Calculated properties

Crystal; Space group; Functional; Result
LaYPtCu; Amm2; r2SCAN; "La 5d projected DOS at the Fermi level (states/eV per La atom) 1.03; La 4f projected DOS at the Fermi level (states/eV per La atom) 0.11; Y 4d projected DOS at the Fermi level (states/eV per Y atom) 0.91; Pt 5d projected DOS at the Fermi level (states/eV per Pt atom) 0.12; Cu 3d projected DOS at the Fermi level (states/eV per Cu atom) 0.068"
LaYFe2Si2; P4mm; r2SCAN; "La 5d projected DOS at the Fermi level (states/eV per La atom) 0.90; La 4f projected DOS at the Fermi level (states/eV per La atom) 0.077; Y 4d projected DOS at the Fermi level (states/eV per Y atom) 0.82; Fe 3d projected DOS at the Fermi level (states/eV per Fe atom) 0.84; Si 3p projected DOS at the Fermi level (states/eV per Si atom) 0.12"
Ca3GaAlGe2; Imm2; r2SCAN; "Ca 3d projected DOS at the Fermi level (states/eV per Ca atom) 0.27; Ga 4s projected DOS at the Fermi level (states/eV per Ga atom) 0.039; Ga 4p projected DOS at the Fermi level (states/eV per Ga atom) 0.21; Al 3p projected DOS at the Fermi level (states/eV per Al atom) 0.20; Ge 4s projected DOS at the Fermi level (states/eV per Ge atom) 0.002; Ge 4p projected DOS at the Fermi level (states/eV per Ge atom) 0.14"
SbTe; P-3m1; r2SCAN+rVV10; "Sb 5s projected DOS at the Fermi level (states/eV per Sb atom) 0.001; Sb 5p projected DOS at the Fermi level (states/eV per Sb atom) 0.023; Te 5s projected DOS at the Fermi level (states/eV per Te atom) 0.003; Te 5p projected DOS at the Fermi level (states/eV per Te atom) 0.008"
NbNi9Cu2; P4/mmm; r2SCAN; "Nb 4d projected DOS at the Fermi level (states/eV per Nb atom) 0.55; Ni 3d projected DOS at the Fermi level (states/eV per Ni atom) 0.71; Cu 3d projected DOS at the Fermi level (states/eV per Cu atom) 0.27"
Y3In5; Cmcm; r2SCAN; "Y 4d projected DOS at the Fermi level (states/eV per Y atom) 0.74; In 5s projected DOS at the Fermi level (states/eV per In atom) 0.032; In 5p projected DOS at the Fermi level (states/eV per In atom) 0.27"
Mn2Pd3Au4; C2/m; r2SCAN; "Mn 3d projected DOS at the Fermi level (states/eV per Mn atom) 0.17; Pd 4d projected DOS at the Fermi level (states/eV per Pd atom) 0.21; Au 5d projected DOS at the Fermi level (states/eV per Au atom) 0.072"
Ba5Ag2In; I4/mcm; r2SCAN; "Ba 5d projected DOS at the Fermi level (states/eV per Ba atom) 0.81; Ag 4d projected DOS at the Fermi level (states/eV per Ag atom) 0.025; In 5s projected DOS at the Fermi level (states/eV per In atom) 0.024; In 5p projected DOS at the Fermi level (states/eV per In atom) 1.17"
Mg14NiZn; P-6m2; r2SCAN; "Ni 3d projected DOS at the Fermi level (states/eV per Ni atom) 0.49; Zn 3d projected DOS at the Fermi level (states/eV per Zn atom) 0.003"
Ti6RuSi2; P-62m; r2SCAN; "Ti 3d projected DOS at the Fermi level (states/eV per Ti atom) 1.07; Ru 4d projected DOS at the Fermi level (states/eV per Ru atom) 0.39; Si 3p projected DOS at the Fermi level (states/eV per Si atom) 0.17"
rock-salt zirconium monocarbide; -; r2SCAN; "Zr 4d projected DOS at the Fermi level (states/eV per Zr atom) 0.081; C 2p projected DOS at the Fermi level (states/eV per C atom) 0.17"
LaNi3In2; P-62m; r2SCAN; "La 5d projected DOS at the Fermi level (states/eV per La atom) 0.85; La 4f projected DOS at the Fermi level (states/eV per La atom) 0.082; Ni 3d projected DOS at the Fermi level (states/eV per Ni atom) 0.85; In 5s projected DOS at the Fermi level (states/eV per In atom) 0.062; In 5p projected DOS at the Fermi level (states/eV per In atom) 0.50"
Ru3Ir; Pmm2; r2SCAN; "Ru 4d projected DOS at the Fermi level (states/eV per Ru atom) 0.79; Ir 5d projected DOS at the Fermi level (states/eV per Ir atom) 0.57"
PtCu4Au5; P4/mmm; r2SCAN; "Pt 5d projected DOS at the Fermi level (states/eV per Pt atom) 0.50; Cu 3d projected DOS at the Fermi level (states/eV per Cu atom) 0.099; Au 5d projected DOS at the Fermi level (states/eV per Au atom) 0.11"
Ta2MnFeIr2Zn2; P-4m2; r2SCAN; "Ta 5d projected DOS at the Fermi level (states/eV per Ta atom) 0.41; Mn 3d projected DOS at the Fermi level (states/eV per Mn atom) 0.58; Fe 3d projected DOS at the Fermi level (states/eV per Fe atom) 1.48; Ir 5d projected DOS at the Fermi level (states/eV per Ir atom) 0.31; Zn 3d projected DOS at the Fermi level (states/eV per Zn atom) 0.013"
Yb5Ni4Ge10; P4/mbm; r2SCAN; "Yb 5d projected DOS at the Fermi level (states/eV per Yb atom) 0.36; Yb 4f projected DOS at the Fermi level (states/eV per Yb atom) 1.42; Ni 3d projected DOS at the Fermi level (states/eV per Ni atom) 0.41; Ge 4s projected DOS at the Fermi level (states/eV per Ge atom) 0.045; Ge 4p projected DOS at the Fermi level (states/eV per Ge atom) 0.28"
Lu3Os4Si13; Pm-3n; r2SCAN; "Lu 5d projected DOS at the Fermi level (states/eV per Lu atom) 0.27; Lu 4f projected DOS at the Fermi level (states/eV per Lu atom) 0.003; Os 5d projected DOS at the Fermi level (states/eV per Os atom) 0.28; Si 3p projected DOS at the Fermi level (states/eV per Si atom) 0.19"
Zr4CS5; C2/m; r2SCAN; "Zr 4d projected DOS at the Fermi level (states/eV per Zr atom) 0.61; C 2p projected DOS at the Fermi level (states/eV per C atom) 0.060; S 3p projected DOS at the Fermi level (states/eV per S atom) 0.15"
La4SnAs2S; P2/m; r2SCAN+rVV10; "La 5d projected DOS at the Fermi level (states/eV per La atom) 0.19; La 4f projected DOS at the Fermi level (states/eV per La atom) 0.030; Sn 5s projected DOS at the Fermi level (states/eV per Sn atom) 0.001; Sn 5p projected DOS at the Fermi level (states/eV per Sn atom) 0.36; As 4s projected DOS at the Fermi level (states/eV per As atom) 0.001; As 4p projected DOS at the Fermi level (states/eV per As atom) 0.059"
Y6AsP3Se2; C2/m; r2SCAN; "Y 4d projected DOS at the Fermi level (states/eV per Y atom) 0.46; As 4s projected DOS at the Fermi level (states/eV per As atom) 0.002; As 4p projected DOS at the Fermi level (states/eV per As atom) 0.082; P 3p projected DOS at the Fermi level (states/eV per P atom) 0.065; Se 4p projected DOS at the Fermi level (states/eV per Se atom) 0.069"
ScPd2Si2; P4/nmm; r2SCAN; "Sc 3d projected DOS at the Fermi level (states/eV per Sc atom) 0.86; Pd 4d projected DOS at the Fermi level (states/eV per Pd atom) 0.34; Si 3p projected DOS at the Fermi level (states/eV per Si atom) 0.39"
Y2Rh3PtIn2; P3m1; r2SCAN; "Y 4d projected DOS at the Fermi level (states/eV per Y atom) 0.51; Rh 4d projected DOS at the Fermi level (states/eV per Rh atom) 0.48; Pt 5d projected DOS at the Fermi level (states/eV per Pt atom) 0.17; In 5s projected DOS at the Fermi level (states/eV per In atom) 0.056; In 5p projected DOS at the Fermi level (states/eV per In atom) 0.40"
ScZrNiRu; Pmmm; r2SCAN; "Sc 3d projected DOS at the Fermi level (states/eV per Sc atom) 0.43; Zr 4d projected DOS at the Fermi level (states/eV per Zr atom) 0.66; Ni 3d projected DOS at the Fermi level (states/eV per Ni atom) 0.74; Ru 4d projected DOS at the Fermi level (states/eV per Ru atom) 0.32"
Sc3Pt4Al; P4/mmm; r2SCAN; "Sc 3d projected DOS at the Fermi level (states/eV per Sc atom) 0.47; Pt 5d projected DOS at the Fermi level (states/eV per Pt atom) 0.24; Al 3p projected DOS at the Fermi level (states/eV per Al atom) 0.28"